{"formula": "orthorhombic Si2CGe(110)", "sg": "Pmc21, #26", "case": "6.0 Å thick", "xc": "PBE", "mean distance to the nearest neighbour [Å]": 1.974, "distance between the film's outermost nuclei [Å]": 4.835, "shortest distance between two atoms [Å]": 1.782}
{"formula": "tetragonal SnMgO2(100)", "sg": "P4/nmm, #129", "case": "4.7 Å thick", "xc": "PBE", "mean distance to the nearest neighbour [Å]": 2.012, "distance between the film's outermost nuclei [Å]": 3.336, "shortest distance between two atoms [Å]": 1.859}
{"formula": "AuSn4", "sg": "Ccce", "case": "(110) surface, 8.5 Å film", "xc": "LDA", "mean distance to the nearest neighbour [Å]": 2.758, "distance between the film's outermost nuclei [Å]": 7.341, "shortest distance between two atoms [Å]": 2.715}
{"formula": "tetragonal tantalum disilicide (TaSi2)", "sg": "I4/mmm, #139", "case": "(101)-oriented surface, 9.1 Å thick", "xc": "PBE", "mean distance to the nearest neighbour [Å]": 2.605, "distance between the film's outermost nuclei [Å]": 7.713, "shortest distance between two atoms [Å]": 2.519}
{"formula": "trigonal WMoN2(11-20)", "sg": "P3m1, #156", "case": "4.4 Å thick", "xc": "PBEsol", "mean distance to the nearest neighbour [Å]": 1.954, "distance between the film's outermost nuclei [Å]": 3.162, "shortest distance between two atoms [Å]": 1.908}
{"formula": "monoclinic Ga4PAs3(010)", "sg": "Cm, #8", "case": "6.0 Å thick", "xc": "PBE", "mean distance to the nearest neighbour [Å]": 2.426, "distance between the film's outermost nuclei [Å]": 4.561, "shortest distance between two atoms [Å]": 2.352}
{"formula": "tetragonal CoNiSi4(101)", "sg": "P4/mmm, #123", "case": "9.2 Å thick", "xc": "PBEsol", "mean distance to the nearest neighbour [Å]": 2.288, "distance between the film's outermost nuclei [Å]": 7.618, "shortest distance between two atoms [Å]": 2.262}
{"formula": "nickel (Ni)", "case": "(111)-oriented surface, 14.0 Å thick", "xc": "PBEsol", "mean distance to the nearest neighbour [Å]": 2.435, "distance between the film's outermost nuclei [Å]": 11.94, "shortest distance between two atoms [Å]": 2.427}
{"formula": "CaC2-type barium dioxide(001)", "case": "10.4 Å thick", "xc": "PBE", "mean distance to the nearest neighbour [Å]": 1.908, "distance between the film's outermost nuclei [Å]": 8.471, "shortest distance between two atoms [Å]": 1.500}
{"formula": "Au", "case": "(001) film, about 10 Å thick, with Pt for the outermost Au", "xc": "PBE", "mean distance to the nearest neighbour [Å]": 2.867, "height between the outermost atoms [Å]": 8.084, "distance from a replaced site to the nearest atom of the rest of the film [Å]": 2.849}
{"formula": "trigonal Ta2TiC3(10-10)", "sg": "P-3m1, #164", "case": "8.1 Å thick", "xc": "PBEsol", "mean distance to the nearest neighbour [Å]": 2.056, "distance between the film's outermost nuclei [Å]": 6.833, "shortest distance between two atoms [Å]": 2.006}
{"formula": "monoclinic Bi5SbSeTe8", "sg": "Cm, #8", "case": "2D slab, 1-layer", "xc": "PBE+D3(BJ)", "mean distance to the nearest neighbour [Å]": 3.053, "height between the outermost atoms [Å]": 7.550, "lattice constant a [Å]": 4.305, "lattice constant b [Å]": 22.41}
{"formula": "hexagonal zinc monoselenide(11-20)", "case": "8.1 Å thick", "xc": "PBE", "mean distance to the nearest neighbour [Å]": 2.424, "distance between the film's outermost nuclei [Å]": 6.398, "shortest distance between two atoms [Å]": 2.402}
{"formula": "hexagonal Ag2GaSn(11-20)", "sg": "P-6m2, #187", "case": "6.5 Å thick", "xc": "PBE", "mean distance to the nearest neighbour [Å]": 2.689, "distance between the film's outermost nuclei [Å]": 4.990, "shortest distance between two atoms [Å]": 2.631}
{"formula": "ilmenite sodium metaantimonate(11-20)", "case": "8.0 Å thick", "xc": "r2SCAN", "mean distance to the nearest neighbour [Å]": 2.012, "distance between the film's outermost nuclei [Å]": 7.626, "shortest distance between two atoms [Å]": 1.847}
{"formula": "orthorhombic TaNb3Ru4(010)", "sg": "Cmmm, #65", "case": "17.8 Å thick", "xc": "PBEsol", "mean distance to the nearest neighbour [Å]": 2.629, "distance between the film's outermost nuclei [Å]": 16.95, "shortest distance between two atoms [Å]": 2.556}
{"formula": "monoclinic W3Mo2(001)", "sg": "C2/m, #12", "case": "14.9 Å thick", "xc": "r2SCAN", "mean distance to the nearest neighbour [Å]": 2.675, "distance between the film's outermost nuclei [Å]": 13.64, "shortest distance between two atoms [Å]": 2.586}
{"formula": "rhombohedral silver indium ditelluride (AgInTe2)", "sg": "R3m, #160", "case": "(11-20)-oriented surface, 7.0 Å thick", "xc": "PBE", "mean distance to the nearest neighbour [Å]": 2.759, "distance between the film's outermost nuclei [Å]": 5.326, "shortest distance between two atoms [Å]": 2.718}
{"formula": "delta′-dititanium nitride(001)", "case": "6.7 Å thick", "xc": "PBE", "mean distance to the nearest neighbour [Å]": 2.053, "distance between the film's outermost nuclei [Å]": 4.685, "shortest distance between two atoms [Å]": 1.996}
{"formula": "rhombohedral scandium sesquioxide (Sc2O3)", "sg": "R-3c, #167", "case": "(0001)-oriented surface, 4.7 Å thick", "xc": "PBEsol", "mean distance to the nearest neighbour [Å]": 1.942, "distance between the film's outermost nuclei [Å]": 3.389, "shortest distance between two atoms [Å]": 1.905}
{"formula": "rock-salt SrO", "sg": "Fm-3m", "case": "(110) surface, 3.6 Å film", "xc": "PBEsol", "mean distance to the nearest neighbour [Å]": 2.290, "distance between the film's outermost nuclei [Å]": 1.599, "shortest distance between two atoms [Å]": 2.290}
{"formula": "monoclinic PbGeAs2", "sg": "Cm, #8", "case": "2D slab, 2 ML", "xc": "PBE+D3(BJ)", "mean distance to the nearest neighbour [Å]": 2.583, "height between the outermost atoms [Å]": 12.02, "mean spacing of the layers [Å]": 6.455}
{"formula": "Hf5NbN6", "sg": "C2/m", "case": "(100) surface, 9.5 Å film", "xc": "PBEsol", "mean distance to the nearest neighbour [Å]": 2.160, "distance between the film's outermost nuclei [Å]": 7.748, "shortest distance between two atoms [Å]": 2.102}
{"formula": "monoclinic Pd2GeSi(001)", "sg": "P21/m, #11", "case": "6.3 Å thick", "xc": "PBE", "mean distance to the nearest neighbour [Å]": 2.454, "distance between the film's outermost nuclei [Å]": 5.228, "shortest distance between two atoms [Å]": 2.417}